Computed values

## ZrIrSn (P-62m), wavelength: 633, thickness: 10
r2SCAN+rVV10, from the optical spectrum results
plasma frequency of the conduction electrons: 2.84 eV

## ZrSeS2 (P2_1/m), carriers: electrons
derived from a calculation of masses (PBEsol's bands fitted to HSE06's, without spin-orbit coupling) results
limited electron density-of-states effective mass (HSE06): 0.64 m0

## cubic rhenium(VI) oxide, at: M
r2SCAN, harmonic results
min ω_opt(Γ) (r2SCAN, < 0 if imaginary): 358 cm⁻¹
r2SCAN maximum zone-center phonon frequency without the nonanalytic correction: 707 cm⁻¹
r2SCAN frequency of the softest cell-doubling mode (imaginary shown as negative): 48 cm⁻¹
largest imaginary phonon frequency (r2SCAN, given as negative, 0 if none): 0 cm⁻¹
upper limit of the r2SCAN phonon spectrum: 1005 cm⁻¹
centre of gravity of the r²SCAN vibrational density of states: 418 cm⁻¹

## SiICl (C2/m)
an independent-particle absorption spectrum (r2SCAN+rVV10, shifted to HSE06's gap) results
589 nm birefringence: 0.787
optical constant n at 589 nm: 2.36
calculated optical absorption edge minus bandgap: 0.11 eV

## LiAuAs2I8 (C2)
r²SCAN results
cell volume per atom: 38.0 Å³/atom

## NaSc4Se5 (I4/m)
r2SCAN+rVV10 results
spectral width of the transparent region above the lowest plasmon frequency: 0.00 eV
width of the photon-energy interval showing hyperbolic behaviour: 0.00 eV
chroma C*: 28
CIELAB L*: 35
a*: 21
CIE b*: -18

## LiBiPt2O4 (P4/nmm)
r²SCAN results
cell volume per atom: 13.0 Å³/atom

## V2Al (I4/mmm)
r²SCAN results
rms group velocity of electrons at the Fermi energy: 2.99 10⁵ m/s
maximum-to-minimum plasma frequency ratio: 2.87

## B32 lithium aluminide
r²SCAN results
cell volume per atom: 15.9 Å³/atom

## K2P2S6 (Immm)
HSE results
calculated band-gap energy: 2.72 eV

## tungsten monocarbide (P6_3/mmc)
r²SCAN results
net magnetization: 0.00 μ_B/atom

## ScRhPd2H2 (I-4m2)
r²SCAN results
formation enthalpy: -0.56 eV atom⁻¹

## Hf3Cl10 (C2/m)
r²SCAN results
optical dielectric constant: 4.20

## Na2Li3Hg2Bi5 (I4mm)
r2SCAN+rVV10 results
cell volume per atom: 25.3 Å³/atom

## KAlAsH (P3m1)
HSE results
calculated smallest direct band-gap energy Eg,dir: 3.06 eV

## ThHg6 (P4/mmm)
r²SCAN results
cell volume per atom: 25.8 Å³/atom

## LaBi3S6 (P2_1/m)
r2SCAN+rVV10 results
calculated band-gap energy: 1.52 eV

## Ge5Te4I2 (Cm)
vdW-DF-cx results
cell volume per atom: 28.8 Å³/atom

## NdTiO2N (Pnma)
r²SCAN results
cell volume per atom: 11.9 Å³/atom

## (PCl4)(TeCl5) (P4/n)
an independent-particle absorption spectrum (r2SCAN+D4, shifted to HSE06's gap) results
photon energy at which the absorption coefficient reaches 1 μm⁻¹: 2.39 eV
independent-particle electronic dielectric constant: 3.77
static birefringence Δn (IPA): 0.009
static refractive index in the independent-particle approximation: 1.94
calculated optical absorption edge minus bandgap: 0.07 eV

## CaTl3 (Pm-3m)
r2SCAN+rVV10 results
ħω_p (largest principal component): 7.53 eV
plasma frequency spread Δωp (max − min): 0.00 eV

## CaLuAgS3 (C2/m), gap: HSE06, wavelength: 589, thickness: 500
an independent-particle absorption spectrum (PBEsol, shifted to HSE06's gap) results
calculated optical absorption edge minus bandgap: 0.81 eV
optical constant n at 589 nm: 2.87
589 nm birefringence: 0.108

## MgPdPb (F-43m)
r²SCAN results
spectral width of the transparent region above the lowest plasmon frequency: 0.00 eV
width of the photon-energy interval showing hyperbolic behaviour: 0.00 eV
chroma C*: 42
CIELAB L*: 84
a*: 10
CIE b*: 40

## Be2Ga2O5 (C2221)
r²SCAN results
density: 5.05 g/cm³
energy above the lowest-energy combination of other phases: 150 meV/atom
E_coh per atom: 5.39 eV atom⁻¹